First-principles data

step IrH* + H* ⟶ H2* + Ir* on the Ir(111) slab | optB88-vdW//rev-vdW-DF2 (remark: the same calculation in rev-vdW-DF2 missed its lab check; probably too high; no saddle, and the path may rise further; the top lies below the separated reactants or products) | maximum energy along the proposed reaction path, relative to the separately adsorbed reactants 0.92 eV
the reaction RuH2* + H* → RuH* + H2* on Al-terminated RuAl(100) | optB88-vdW//rev-vdW-DF2 (remark: the same calculation in rev-vdW-DF2 missed its lab check; a stray imaginary mode, so a lower structure may lie near; a lower minimum lies just before the saddle; no saddle was found on the path) | maximum energy along the proposed reaction path, relative to the separately adsorbed reactants 1.27 eV
Langmuir–Hinshelwood step ZnCl(a) + H(a) → Zn(a) + HCl(a) on the (110) face of W | RPBE//rev-vdW-DF2 (remark: no saddle was found on the path; the top lies below the separated reactants or products) | maximum energy along the proposed reaction path, relative to the separately adsorbed reactants 1.67 eV
Langmuir–Hinshelwood step AlCl(a) + H(a) → Al(a) + HCl(a) on the (0001) face of Ru | rev-vdW-DF2 (remark: this method missed its lab check; no saddle was found on the path) | maximum energy along the proposed reaction path, relative to the separately adsorbed reactants 2.19 eV
adsorbed H2O + adsorbed I → adsorbed HI + adsorbed OH on Si-terminated CoSi2(111) | optB88-vdW//rev-vdW-DF2 (remark: the same calculation in rev-vdW-DF2 missed its lab check; no saddle, and the path may rise further; the top lies below the separated reactants or products) | maximum energy along the proposed reaction path, relative to the separately adsorbed reactants 0.54 eV
the reaction MoO2I2* + H* → MoO2I* + HI* on Mo(110) | rev-vdW-DF2 (remark: this method missed its lab check; no saddle, and the path may rise further) | maximum energy along the proposed reaction path, relative to the separately adsorbed reactants 2.26 eV
Ta(NH)I2* + H* → Ta(NH)I* + HI* on the N-terminated ε-TaN(10-11) surface | r2SCAN+rVV10//rev-vdW-DF2 (remark: the same calculation in rev-vdW-DF2 missed its lab check; no saddle, and the path may rise further) | maximum energy along the proposed reaction path, relative to the separately adsorbed reactants 2.97 eV
the reaction Ti(NH)I* + H* → Ti(NH)* + HI* on N/Ti-terminated TiN(100) | optB88-vdW//rev-vdW-DF2 (remark: the same calculation in rev-vdW-DF2 missed its lab check; no saddle, and the path may rise further; the top lies below the separated reactants or products) | maximum energy along the proposed reaction path, relative to the separately adsorbed reactants 2.42 eV
*RhCl(CO)2 + *H → *Rh(CO)2 + *HCl on Rh(211) | rev-vdW-DF2 (remark: this method missed its lab check; probably too high; no saddle, and the path may rise further; a reactant or product has no intact minimum) | maximum energy along the proposed reaction path, relative to the separately adsorbed reactants 1.95 eV
the reaction AlI* + H* → Al* + HI* on Al/Co-terminated CoAl(110) | r2SCAN+rVV10//rev-vdW-DF2 (remark: the same calculation in rev-vdW-DF2 missed its lab check; no saddle, and the path may rise further; the slab's lower magnetic state isn't used; the top lies below the separated reactants or products) | maximum energy along the proposed reaction path, relative to the separately adsorbed reactants 2.00 eV
surface reaction MoF5(ads) + SiH3(ads) → MoF4(ads) + SiH3F(ads) on Si-terminated tetragonal MoSi2(112) | r2SCAN+rVV10//rev-vdW-DF2 (remark: the same calculation in rev-vdW-DF2 missed its lab check; no saddle, as the path falls straight to the products; further bonds break past the saddle) | maximum energy along the proposed reaction path, relative to the separately adsorbed reactants 0.84 eV
Langmuir–Hinshelwood step AlI(a) + H(a) → Al(a) + HI(a) on the (111) face of Cu | r2SCAN+rVV10//rev-vdW-DF2 (remark: the same calculation in rev-vdW-DF2 missed its lab check; no saddle, and the path may rise further; the top lies below the separated reactants or products) | maximum energy along the proposed reaction path, relative to the separately adsorbed reactants 2.00 eV
HCl* + O* → OH* + Cl* on the mixed aluminum–rhodium-terminated (110) surface of RhAl | optB88-vdW//rev-vdW-DF2 (remark: the same calculation in rev-vdW-DF2 missed its lab check; no saddle, as the path falls straight to the products; the top lies below the separated reactants or products) | maximum energy along the proposed reaction path, relative to the separately adsorbed reactants -0.11 eV
elementary step H2O* + Cl* → HCl* + OH* on Al/Ir-terminated IrAl(110) | RPBE//rev-vdW-DF2 (remark: no saddle, and the path may rise further) | maximum energy along the proposed reaction path, relative to the separately adsorbed reactants 0.96 eV
the reaction N2H4* + Cl* → NH2NH* + HCl* on Mo/N-terminated β-Mo2N(001) | optB88-vdW//rev-vdW-DF2 (remark: the same calculation in rev-vdW-DF2 missed its lab check; a lower minimum lies just before the saddle; no saddle, and the path may rise further) | maximum energy along the proposed reaction path, relative to the separately adsorbed reactants 1.50 eV
the reaction Al(C2H5)3* + TaCl5* → Al(C2H5)3Cl* + TaCl4* on Al-terminated Al3Ta(110) | optB88-vdW//rev-vdW-DF2 (remark: the same calculation in rev-vdW-DF2 missed its lab check; the program warned about an electronic state; close to its periodic image, so may depend on the cell's size; a lower path, on which other bonds change too, may exist; a much lower path may exist; no saddle was found on the path; further bonds break past the saddle) | maximum energy along the proposed reaction path, relative to the separately adsorbed reactants 1.50 eV